Calculated properties

## Ti5Fe3 [Cmmm]
LDA results
density of states within about 0.2 eV of the Fermi level: 1.125 states/eV per atom
shear modulus (Hill average): 50.58 GPa
Young's modulus (Hill average): 139.3 GPa
Poisson's ratio (Hill average): 0.377
longitudinal speed of sound in a polycrystal: 6.223 km/s
transverse speed of sound in a polycrystal: 2.768 km/s

## rock-salt zinc monoxide [Fm-3m], under uniaxial strain of -1% in the [111] direction
PBEsol results
mean electron effective mass: 0.19 m_e
lab value: unstrained ZnO (P63mc): electron mass 0.24 m_e (298 K)

## Mn4Co3Fe [P4/mmm]
PBEsol results
net magnetic moment: 1.87 μB/atom

## BaSrTe2O8 [P-3m1]
r²SCAN results
remark: doubtful
hole mass (harmonic mean over directions): 6.998 m_e